Calculated properties

Compound & Space group & Case & Functional & Remark & Result \\
\hline
1T-VSe2 & P-3m1 & -1.6% biaxial strain in the (0001) plane & LDA & doubtful & volume 18.2 Å³ per atom \\
Sr2Ag2PAs & P-6m2 & - & r2SCAN+D4 & - & volume 23.8 Å³ per atom \\
rhombohedral Y₃Lu₃WO₁₂ & R3, #146 & - & r2SCAN+D3(BJ) & - & volume 13.0 Å³ per atom \\
tetragonal Y₃Rh₂Ag & P4/mmm, #123 & under biaxial strain of +1.5% in the (001) plane & PBEsol & - & lattice constant a 3.463 Å; lattice constant c 10.40 Å; density 7.724 g/cm³; mean distance to the nearest neighbour 2.968 Å; shortest distance from Y to its first shell of neighbours 2.933 Å; longest distance from Y to its first shell of neighbours 3.463 Å \\
trigonal PbCr₂O₆ & P3̄1m, #162 & - & SOGGA & - & net moment 0.23 μB per atom \\
Sc3Ru2Cu & Cmmm & - & r2SCAN+rVV10 & - & computed band gap 0.00 eV \\
rhombohedral Cs₂K₂ZnSb₂ & R3̄m, #166 & - & r2SCAN & without LO-TO splitting & top optical phonon 279 cm⁻¹ \\
InGa4As4P & Imm2 & - & TASK & - & mean electron mass 0.08 electron masses \\